DFT results

GGA-PBEsol run on Au2Ga2Te3Se (space group C2) (remark: doubtful: the cell and its end members may not have kept one structure) finished: energy of mixing from AuGaTe2 and AuGaSe2 in the I-42d structure = 7.667 meV/atom
r2SCANh run on AuGaTeSe (space group I2₁2₁2₁) (remark: doubtful: it includes the strain energy of another functional's geometry) finished: energy of mixing from AuGaTe2 and AuGaSe2 in the I-42d structure = 15.87 meV/atom